First-principles data

WC run on TaTiSi2 [R-3m] finished: density of states N(E) averaged over approximately E_F ± 0.2 eV = 0.604 states/eV per atom, average Fermi velocity = 4.049 10⁵ m/s
GGA-PBE run on fluorite-type In2Au, at 3 GPa finished: density of states N(E) averaged over approximately E_F ± 0.2 eV = 0.330 states/eV per atom, average Fermi velocity = 11.65 10⁵ m/s
GGA-PBEsol run on NiAs-type CuSn, +2% uniaxial strain along [0001], other dimensions held finished: density of states N(E) averaged over approximately E_F ± 0.2 eV = 0.336 states/eV per atom, average Fermi velocity = 11.45 10⁵ m/s, unscreened plasma energy averaged over polarisation directions = 8.125 eV, bare in-plane plasma frequency ω_p,ab = 8.428 eV, c-axis Drude plasma frequency = 7.481 eV, orientationally averaged ρλ figure of merit = 9.078 10⁻¹⁶ Ω m²
revTPSS run on AuBaP [P63/mmc] finished: density of states N(E) averaged over approximately E_F ± 0.2 eV = 0.156 states/eV per atom
GGA-PBEsol run on Ru3Cu [P-6m2], on the lattice of MoRu3 finished: density of states N(E) averaged over approximately E_F ± 0.2 eV = 0.746 states/eV per atom, average Fermi velocity = 5.017 10⁵ m/s, unscreened plasma energy averaged over polarisation directions = 6.383 eV, bare in-plane plasma frequency ω_p,ab = 7.021 eV, c-axis Drude plasma frequency = 4.860 eV, orientationally averaged ρλ figure of merit = 6.639 10⁻¹⁶ Ω m²
GGA-PBE run on Ta2HfCN2 [P3m1] finished: density of states N(E) averaged over approximately E_F ± 0.2 eV = 0.380 states/eV per atom
GGA-PBEsol run on cubic rhenium trioxide, at 20 GPa (remark: doubtful) finished: density of states N(E) averaged over approximately E_F ± 0.2 eV = 0.198 states/eV per atom
GGA-PBEsol run on fluorite-type LuH2 [Fm-3m], +2.25% biaxial strain in the (001) plane finished: density of states N(E) averaged over approximately E_F ± 0.2 eV = 0.196 states/eV per atom, average Fermi velocity = 7.108 10⁵ m/s, unscreened plasma energy averaged over polarisation directions = 5.067 eV, bare in-plane plasma frequency ω_p,ab = 5.105 eV, c-axis Drude plasma frequency = 4.990 eV, orientationally averaged ρλ figure of merit = 13.95 10⁻¹⁶ Ω m²
GGA-PBEsol run on RuHfN [P3m1] finished: density of states N(E) averaged over approximately E_F ± 0.2 eV = 0.673 states/eV per atom, average Fermi velocity = 3.722 10⁵ m/s, arithmetic mean of the Voigt and Reuss shear moduli = 67.26 GPa, Young's modulus (Voigt–Reuss–Hill average) = 183.2 GPa, elastic stiffness constant C11 = 318.4 GPa, elastic stiffness constant C12 = 181.1 GPa
GGA-PBEsol run on InCu2Ni [F-43m] finished: density of states N(E) averaged over approximately E_F ± 0.2 eV = 0.416 states/eV per atom, average Fermi velocity = 8.252 10⁵ m/s, elastic stiffness constant C11 = 148.5 GPa, elastic stiffness constant C12 = 149.1 GPa, elastic stiffness constant C44 = 80.93 GPa, unscreened plasma energy averaged over polarisation directions = 7.649 eV
WC run on molybdenum monoboride [P-6m2] finished: density of states N(E) averaged over approximately E_F ± 0.2 eV = 0.909 states/eV per atom, average Fermi velocity = 4.234 10⁵ m/s
r2SCAN meta-GGA run on rock-salt ZrC [Fm-3m], +3% uniaxial strain along [110], other dimensions held finished: density of states N(E) averaged over approximately E_F ± 0.2 eV = 0.135 states/eV per atom, unscreened plasma energy averaged over polarisation directions = 3.300 eV, orientationally averaged ρλ figure of merit = 30.33 10⁻¹⁶ Ω m², energy difference ΔE with respect to the unstrained lattice = 15.83 meV per atom, uniaxial stress (+ tensile, − compressive) = 12.60 GPa
GGA-PBE run on AuPd2AgSn2 [P-3m1], on the lattice of AuPd2InSn2 finished: density of states N(E) averaged over approximately E_F ± 0.2 eV = 0.376 states/eV per atom
GGA-PBEsol run on B2 TiAl [Pm-3m] finished: density of states N(E) averaged over approximately E_F ± 0.2 eV = 1.159 states/eV per atom, average Fermi velocity = 2.750 10⁵ m/s
GGA-PBEsol run on B2 AgSc [Pm-3m] finished: density of states N(E) averaged over approximately E_F ± 0.2 eV = 0.822 states/eV per atom, average Fermi velocity = 4.494 10⁵ m/s, unscreened plasma energy averaged over polarisation directions = 5.032 eV, orientationally averaged ρλ figure of merit = 10.19 10⁻¹⁶ Ω m²
GGA-PBEsol run on Ti2HfCN2 [I4/mmm] finished: density of states N(E) averaged over approximately E_F ± 0.2 eV = 0.363 states/eV per atom, arithmetic mean of the Voigt and Reuss shear moduli = 197.0 GPa, Young's modulus (Voigt–Reuss–Hill average) = 476.5 GPa, elastic stiffness constant C11 = 501.5 GPa, elastic stiffness constant C12 = 171.0 GPa, elastic stiffness constant C13 = 119.8 GPa
GGA-PBE run on B32 ZnLi, +1.8% shear strain between [001] and [110] finished: density of states N(E) averaged over approximately E_F ± 0.2 eV = 0.317 states/eV per atom, average Fermi velocity = 9.923 10⁵ m/s, energy difference ΔE with respect to the unstrained lattice = 0.604 meV per atom, shear stress τ = 0.776 GPa
GGA-PBEsol run on In2AgTi [P3m1] finished: density of states N(E) averaged over approximately E_F ± 0.2 eV = 0.743 states/eV per atom, average Fermi velocity = 2.668 10⁵ m/s, unscreened plasma energy averaged over polarisation directions = 3.041 eV, bare in-plane plasma frequency ω_p,ab = 3.518 eV, c-axis Drude plasma frequency = 1.728 eV, orientationally averaged ρλ figure of merit = 20.88 10⁻¹⁶ Ω m²
r2SCAN meta-GGA run on rock-salt niobium carbide [Fm-3m], at 4 GPa finished: density of states N(E) averaged over approximately E_F ± 0.2 eV = 0.340 states/eV per atom, average Fermi velocity = 8.684 10⁵ m/s
GGA-PBEsol run on CsCl-type CdSc finished: density of states N(E) averaged over approximately E_F ± 0.2 eV = 1.053 states/eV per atom, average Fermi velocity = 3.315 10⁵ m/s, unscreened plasma energy averaged over polarisation directions = 4.161 eV, orientationally averaged ρλ figure of merit = 11.29 10⁻¹⁶ Ω m²
GGA-PBE run on Ni2C [I4/mcm] (remark: doubtful) finished: density of states N(E) averaged over approximately E_F ± 0.2 eV = 0.434 states/eV per atom
rVV10 run on CuAl2 [Immm] finished: density of states N(E) averaged over approximately E_F ± 0.2 eV = 0.346 states/eV per atom, average Fermi velocity = 10.85 10⁵ m/s
SCC-DFTB (tight binding) run on face-centered cubic silver, at 3 GPa finished: density of states N(E) averaged over approximately E_F ± 0.2 eV = 0.330 states/eV per atom, average Fermi velocity = 11.80 10⁵ m/s
WC run on hexagonal close-packed lutetium finished: density of states N(E) averaged over approximately E_F ± 0.2 eV = 1.585 states/eV per atom, average Fermi velocity = 3.347 10⁵ m/s